Simulation summary

formula  case  method  remark  result
clean (110) surface of RuAl  C atom (in C11H22HfN3; bonded to H and 2 C, and to Al and Ru of the surface) of reacted HfCp(NMe2)3 (split into C11H22HfN3 (on Al and Ru) and H (on Ru)), 1.00 nm⁻² coverage  PBEsol ΔSCF on r2SCAN+rVV10 geometries  its lab check passed, but had no case like this; other products may be lower  binding energy of the C 1s photoemission line (zero at the Fermi level, calibrated using one measured line) 284.55 eV
amorphous InGaZnO4 (cooled at 270 K/ps)  mean spectrum of 8 random O atoms, defect-free, quenched sample 1, 1 eV broadening, energy scale calibrated to ZnO's measured peak  r2SCAN with a full core hole  such values missed their lab check; a learned potential made the glass  O K-edge absorption onset at a cross section of 0.25 Mb 532.00 eV; O K-edge XAS centroid (528–548 eV) 538.46 eV; O K-edge absorption peak energy (single peak) 534.0 eV
wurtzite AlN with Sc on 25% of the cation sites  (0001) film at +2% biaxial strain, one quasi-random Al36Sc12N48 cell  LDA  not checked against measurements  longitudinal bulk acoustic wave velocity along the c axis, open circuit 8.74 km/s
wurtzite GaN with Y on 33.3% of the cation sites  (0001) film at 0% biaxial strain, one quasi-random Ga32Y16N48 cell, single domain  PBEsol  not checked against measurements  C11 226 GPa; C12 123 GPa; C13 114 GPa; C33 202 GPa; C44 59 GPa
gas-phase dissociative ionization e⁻ + CrO2Me2 → Cr(O)Me2 + O⁺ + 2 e⁻  -  CCSD(T)//ωB97X-D3(BJ)  not checked against measurements; some of this molecule's thresholds have a large triples correction  0 K thermochemical limit for the reaction 19.07 eV
otherwise hydrogen-covered (110) surface of silicon  reaction Si2H5* + H* → SiH2* + SiH4(g) (elimination from an adsorbed fragment; the group's SiH3 leaves with the other site's H, and its Si atom bonds to that site) at two bonded surface atoms (Ge-Si2H5 and Ge-H), 1.25 nm² surface cell  HSE06-D3(BJ)//r2SCAN+rVV10  not checked against measurements; a lower path may exist  activation energy 2.62 eV; E(TS) − E(adsorbed products) 1.14 eV
hydroxylated (0001) surface of α-quartz SiO2 with 9.7 geminal silanol groups nm⁻²  etch step (*O)2Si(OH)2 + HF(g) + H2O(g) → (*O)SiF(OH)2 + *OH + H2O(g) (HF breaking the Si-O back bond, with H2O as the proton's relay), surface unit cell of 1.44 nm²  ωB97M-V//r2SCAN+rVV10  r2SCAN+rVV10 missed its lab check on barriers  barrier height measured from the adsorbed state 1.43 eV; saddle-point energy relative to the separated reactants 0.51 eV; reverse reaction barrier with the products still adsorbed 0.57 eV
gas-phase reaction Hf(CH2SiMe3)Cl3 → HfCl3 + CH2SiMe3  -  a collision-limit estimate on ωB97M-V//PBE0-D3(BJ)  not checked against measurements  log₁₀ of the upper-bound high-pressure-limit rate coefficient in s⁻¹ at 200 °C -17.6; log₁₀ of the upper-bound high-pressure-limit rate coefficient in s⁻¹ at 300 °C -11.1; log₁₀ of the upper-bound high-pressure-limit rate coefficient in s⁻¹ at 400 °C -6.5